optB88-vdW run on S₄Se₄TaW₃ (space group Pm), Sb-for-W substitution (SbW) (site 3 of 3), 1-in-6 replacement finished: density of states within about 0.4 eV of the Fermi level = 0.382 states/eV per atom
r2SCAN run on Ta2Nb3Au (space group Cmmm) finished: density of states within about 0.4 eV of the Fermi level = 0.944 states/eV per atom, energy of mixing from Nb5Au and Ta5Au in the Cmmm structure = 13.23 meV/atom
PBEsol run on intermetallic W₃Mo₃RuIr (space group R3) finished: density of states within about 0.4 eV of the Fermi level = 1.001 states/eV per atom
HSE06 run on intermetallic TiTa₂Mo₆ (space group P-31m), Mn-for-Mo substitution (MnMo), 1-in-18 replacement finished: density of states within about 0.4 eV of the Fermi level = 0.519 states/eV per atom
BEEF-vdW run on intermetallic Hf₃Zr₃CoIn₂ (space group P-62m) finished: density of states within about 0.4 eV of the Fermi level = 1.071 states/eV per atom, energy of mixing from Zr6CoIn2 and Hf6CoIn2 in the P-62m structure = 24.79 meV/atom
r2SCAN run on intermetallic BaZnIn₃ (space group I4mm) finished: density of states within about 0.4 eV of the Fermi level = 0.340 states/eV per atom
HSE06 run on La2CuSi (space group R3m), neutral Si interstitial, 32-atom cell finished: density of states within about 0.4 eV of the Fermi level = 0.556 states/eV per atom
r2SCAN run on Sr₃Ti₂RuO₉ (strontium titanium ruthenium oxide) (space group P-3m1), Ba-for-Sr substitution (BaSr) (site 2 of 2), 1-in-6 replacement finished: density of states within about 0.4 eV of the Fermi level = 0.155 states/eV per atom, spin polarisation near the Fermi level = -98.19 %, net spin moment of the cell = 4 μB, largest spin moment on one atom = 1.282 μB